Relaxed structures from a DFT study of CF3CO adsorbed on Rh(100)

They can include metastable forms and reference structures, such as a clean host or a free molecule. Learned potentials proposed many of the starting structures, and made any amorphous part.

A slab (C2F3ORh80), relaxed in rev-vdW-DF2 with the first 48 atoms held:
86
Lattice="10.7803 0 0 0 10.7803 0 0 0 25" pbc="T T F"
Rh 0 0 6
Rh 2.695 0 6
Rh 5.39 0 6
Rh 8.085 0 6
Rh 0 2.695 6
Rh 2.695 2.695 6
Rh 5.39 2.695 6
Rh 8.085 2.695 6
Rh 0 5.39 6
Rh 2.695 5.39 6
Rh 5.39 5.39 6
Rh 8.085 5.39 6
Rh 0 8.085 6
Rh 2.695 8.085 6
Rh 5.39 8.085 6
Rh 8.085 8.085 6
Rh 1.347 1.347 7.906
Rh 4.043 1.347 7.906
Rh 6.738 1.347 7.906
Rh 9.433 1.347 7.906
Rh 1.347 4.043 7.906
Rh 4.043 4.043 7.906
Rh 6.738 4.043 7.906
Rh 9.433 4.043 7.906
Rh 1.347 6.738 7.906
Rh 4.043 6.738 7.906
Rh 6.738 6.738 7.906
Rh 9.433 6.738 7.906
Rh 1.347 9.433 7.906
Rh 4.043 9.433 7.906
Rh 6.738 9.433 7.906
Rh 9.433 9.433 7.906
Rh 0 0 9.811
Rh 2.695 0 9.811
Rh 5.39 0 9.811
Rh 8.085 0 9.811
Rh 0 2.695 9.811
Rh 2.695 2.695 9.811
Rh 5.39 2.695 9.811
Rh 8.085 2.695 9.811
Rh 0 5.39 9.811
Rh 2.695 5.39 9.811
Rh 5.39 5.39 9.811
Rh 8.085 5.39 9.811
Rh 0 8.085 9.811
Rh 2.695 8.085 9.811
Rh 5.39 8.085 9.811
Rh 8.085 8.085 9.811
Rh 1.347 1.343 11.737
Rh 6.738 1.344 11.737
Rh 4.05 1.353 11.722
Rh 9.425 1.353 11.722
Rh 1.347 4.032 11.732
Rh 4.043 4.045 11.728
Rh 6.738 4.044 11.726
Rh 9.433 4.045 11.728
Rh 1.348 6.723 11.732
Rh 6.738 6.739 11.731
Rh 4.027 6.754 11.75
Rh 9.448 6.754 11.75
Rh 1.348 9.422 11.726
Rh 4.049 9.438 11.726
Rh 6.738 9.438 11.737
Rh 9.427 9.437 11.726
Rh 5.38 0.009 13.557
Rh 8.095 0.009 13.557
Rh 2.706 2.692 13.553
Rh 5.388 2.695 13.553
Rh 8.087 2.695 13.553
Rh 10.769 2.692 13.553
Rh 2.699 5.369 13.553
Rh 5.39 5.388 13.555
Rh 8.086 5.388 13.555
Rh 10.776 5.369 13.553
Rh 2.741 8.066 13.615
Rh 5.402 8.086 13.553
Rh 8.074 8.086 13.553
Rh 10.734 8.066 13.615
Rh 0.019 10.762 13.632
Rh 2.675 10.763 13.632
C 1.347 10.034 15.013
O 1.348 8.677 15.097
F 1.332 1.212 16.394
C 1.344 10.637 16.424
F 0.256 10.234 17.122
F 2.441 10.253 17.119

A slab (C2F3ORh80), relaxed in rev-vdW-DF2 with the first 48 atoms held:
86
Lattice="10.7803 0 0 0 10.7803 0 0 0 25" pbc="T T F"
Rh 0 0 6
Rh 2.695 0 6
Rh 5.39 0 6
Rh 8.085 0 6
Rh 0 2.695 6
Rh 2.695 2.695 6
Rh 5.39 2.695 6
Rh 8.085 2.695 6
Rh 0 5.39 6
Rh 2.695 5.39 6
Rh 5.39 5.39 6
Rh 8.085 5.39 6
Rh 0 8.085 6
Rh 2.695 8.085 6
Rh 5.39 8.085 6
Rh 8.085 8.085 6
Rh 1.347 1.347 7.906
Rh 4.043 1.347 7.906
Rh 6.738 1.347 7.906
Rh 9.433 1.347 7.906
Rh 1.347 4.043 7.906
Rh 4.043 4.043 7.906
Rh 6.738 4.043 7.906
Rh 9.433 4.043 7.906
Rh 1.347 6.738 7.906
Rh 4.043 6.738 7.906
Rh 6.738 6.738 7.906
Rh 9.433 6.738 7.906
Rh 1.347 9.433 7.906
Rh 4.043 9.433 7.906
Rh 6.738 9.433 7.906
Rh 9.433 9.433 7.906
Rh 0 0 9.811
Rh 2.695 0 9.811
Rh 5.39 0 9.811
Rh 8.085 0 9.811
Rh 0 2.695 9.811
Rh 2.695 2.695 9.811
Rh 5.39 2.695 9.811
Rh 8.085 2.695 9.811
Rh 0 5.39 9.811
Rh 2.695 5.39 9.811
Rh 5.39 5.39 9.811
Rh 8.085 5.39 9.811
Rh 0 8.085 9.811
Rh 2.695 8.085 9.811
Rh 5.39 8.085 9.811
Rh 8.085 8.085 9.811
Rh 4.027 1.331 11.75
Rh 6.738 1.346 11.731
Rh 9.448 1.331 11.75
Rh 1.347 1.363 11.733
Rh 4.043 4.041 11.728
Rh 6.738 4.042 11.726
Rh 9.433 4.041 11.728
Rh 1.348 4.053 11.732
Rh 1.348 6.742 11.738
Rh 4.05 6.733 11.722
Rh 6.738 6.741 11.737
Rh 9.425 6.732 11.722
Rh 1.348 9.444 11.727
Rh 4.049 9.428 11.726
Rh 6.738 9.428 11.737
Rh 9.427 9.428 11.726
Rh 2.741 0.02 13.615
Rh 10.734 0.019 13.615
Rh 2.699 2.717 13.553
Rh 5.39 2.697 13.555
Rh 8.086 2.697 13.555
Rh 10.776 2.717 13.553
Rh 2.706 5.394 13.554
Rh 5.388 5.391 13.553
Rh 8.087 5.391 13.553
Rh 10.769 5.394 13.553
Rh 0.019 8.103 13.632
Rh 2.676 8.103 13.632
Rh 5.38 8.076 13.557
Rh 8.096 8.076 13.557
Rh 5.402 10.779 13.553
Rh 8.074 10.779 13.553
C 1.347 8.832 15.013
O 1.347 10.189 15.096
F 1.353 6.875 16.395
C 1.343 8.229 16.424
F 0.242 8.615 17.112
F 2.427 8.632 17.128

A slab (C2F3ORh80), relaxed in rev-vdW-DF2 with the first 48 atoms held:
86
Lattice="10.7803 0 0 0 10.7803 0 0 0 25" pbc="T T F"
Rh 0 0 6
Rh 2.695 0 6
Rh 5.39 0 6
Rh 8.085 0 6
Rh 0 2.695 6
Rh 2.695 2.695 6
Rh 5.39 2.695 6
Rh 8.085 2.695 6
Rh 0 5.39 6
Rh 2.695 5.39 6
Rh 5.39 5.39 6
Rh 8.085 5.39 6
Rh 0 8.085 6
Rh 2.695 8.085 6
Rh 5.39 8.085 6
Rh 8.085 8.085 6
Rh 1.347 1.347 7.906
Rh 4.043 1.347 7.906
Rh 6.738 1.347 7.906
Rh 9.433 1.347 7.906
Rh 1.347 4.043 7.906
Rh 4.043 4.043 7.906
Rh 6.738 4.043 7.906
Rh 9.433 4.043 7.906
Rh 1.347 6.738 7.906
Rh 4.043 6.738 7.906
Rh 6.738 6.738 7.906
Rh 9.433 6.738 7.906
Rh 1.347 9.433 7.906
Rh 4.043 9.433 7.906
Rh 6.738 9.433 7.906
Rh 9.433 9.433 7.906
Rh 0 0 9.811
Rh 2.695 0 9.811
Rh 5.39 0 9.811
Rh 8.085 0 9.811
Rh 0 2.695 9.811
Rh 2.695 2.695 9.811
Rh 5.39 2.695 9.811
Rh 8.085 2.695 9.811
Rh 0 5.39 9.811
Rh 2.695 5.39 9.811
Rh 5.39 5.39 9.811
Rh 8.085 5.39 9.811
Rh 0 8.085 9.811
Rh 2.695 8.085 9.811
Rh 5.39 8.085 9.811
Rh 8.085 8.085 9.811
Rh 1.347 1.349 11.728
Rh 4.043 1.337 11.732
Rh 6.738 1.349 11.728
Rh 9.433 1.349 11.726
Rh 4.043 4.028 11.733
Rh 9.433 4.044 11.731
Rh 1.363 4.059 11.75
Rh 6.722 4.059 11.75
Rh 1.342 6.742 11.726
Rh 4.043 6.726 11.726
Rh 6.744 6.742 11.726
Rh 9.433 6.743 11.738
Rh 1.34 9.438 11.722
Rh 4.043 9.428 11.737
Rh 6.745 9.438 11.721
Rh 9.433 9.429 11.737
Rh 0.002 -0.001 13.553
Rh 8.083 -0.001 13.553
Rh 0 2.693 13.555
Rh 2.691 2.674 13.553
Rh 5.394 2.674 13.553
Rh 8.085 2.693 13.555
Rh 2.649 5.371 13.616
Rh 5.436 5.37 13.615
Rh 8.096 5.391 13.553
Rh 10.769 5.391 13.553
Rh 0.011 8.094 13.557
Rh 2.714 8.067 13.632
Rh 5.372 8.067 13.631
Rh 8.075 8.094 13.557
Rh 2.684 10.777 13.554
Rh 5.401 10.777 13.553
C 4.044 7.339 15.013
O 4.043 5.983 15.098
C 4.05 7.944 16.423
F 4.041 9.298 16.394
F 2.965 7.544 17.128
F 5.15 7.557 17.112

A slab (C2F3ORh80), relaxed in rev-vdW-DF2 with the first 48 atoms held:
86
Lattice="10.7803 0 0 0 10.7803 0 0 0 25" pbc="T T F"
Rh 0 0 6
Rh 2.695 0 6
Rh 5.39 0 6
Rh 8.085 0 6
Rh 0 2.695 6
Rh 2.695 2.695 6
Rh 5.39 2.695 6
Rh 8.085 2.695 6
Rh 0 5.39 6
Rh 2.695 5.39 6
Rh 5.39 5.39 6
Rh 8.085 5.39 6
Rh 0 8.085 6
Rh 2.695 8.085 6
Rh 5.39 8.085 6
Rh 8.085 8.085 6
Rh 1.347 1.347 7.906
Rh 4.043 1.347 7.906
Rh 6.738 1.347 7.906
Rh 9.433 1.347 7.906
Rh 1.347 4.043 7.906
Rh 4.043 4.043 7.906
Rh 6.738 4.043 7.906
Rh 9.433 4.043 7.906
Rh 1.347 6.738 7.906
Rh 4.043 6.738 7.906
Rh 6.738 6.738 7.906
Rh 9.433 6.738 7.906
Rh 1.347 9.433 7.906
Rh 4.043 9.433 7.906
Rh 6.738 9.433 7.906
Rh 9.433 9.433 7.906
Rh 0 0 9.811
Rh 2.695 0 9.811
Rh 5.39 0 9.811
Rh 8.085 0 9.811
Rh 0 2.695 9.811
Rh 2.695 2.695 9.811
Rh 5.39 2.695 9.811
Rh 8.085 2.695 9.811
Rh 0 5.39 9.811
Rh 2.695 5.39 9.811
Rh 5.39 5.39 9.811
Rh 8.085 5.39 9.811
Rh 0 8.085 9.811
Rh 2.695 8.085 9.811
Rh 5.39 8.085 9.811
Rh 8.085 8.085 9.811
Rh 4.043 1.347 11.731
Rh 9.435 1.347 11.728
Rh 1.349 1.35 11.732
Rh 6.741 1.351 11.726
Rh 1.348 4.041 11.729
Rh 4.044 4.038 11.747
Rh 9.434 4.045 11.731
Rh 6.727 4.053 11.745
Rh 1.349 6.738 11.729
Rh 4.043 6.743 11.744
Rh 6.725 6.725 11.746
Rh 9.434 6.736 11.731
Rh 1.349 9.43 11.732
Rh 4.042 9.433 11.731
Rh 6.741 9.428 11.726
Rh 9.435 9.433 11.728
Rh 5.398 2.675 13.55
Rh 0.003 0 13.555
Rh 2.695 0 13.554
Rh 5.392 -0.001 13.551
Rh 8.084 0 13.553
Rh 0 2.694 13.554
Rh 2.691 2.686 13.558
Rh 8.091 2.694 13.554
Rh 0.005 5.39 13.554
Rh 5.441 5.392 13.649
Rh 8.105 5.39 13.555
Rh 0 8.086 13.554
Rh 2.69 8.092 13.556
Rh 5.397 8.104 13.55
Rh 8.091 8.086 13.554
Rh 2.693 5.39 13.663
C 3.423 5.339 15.439
O 4.666 5.349 15.622
F 1.264 5.433 16.51
C 2.581 5.252 16.737
F 2.743 4.031 17.296
F 2.981 6.185 17.625
